Simulation summary

Crystal; Symmetry; Case; Theory; Remark; Classical hole-capture energy barrier from the crossing of the configuration-coordinate curves, initial charge -2 [eV]; Activation barrier for capture of a hole at charge -2, Marcus model [eV]
monoclinic HfO2; P21/c; Pb on Hf's site, net spin 1 μB at charge -1 and 0 μB at charge -2; HISS; "one charge is never the lowest (negative U); the host also self-traps holes; such barriers missed their lab check, and real ones can be far lower"; 1.82; 1.37